Calculated properties

crystal & theory & E − E$_{start}$ [eV] \\
\hline
Si: silicon with 2 Sb added and 1 Si removed, in charge state +1, structure 360ca5 & PBEsol & 0.05 \\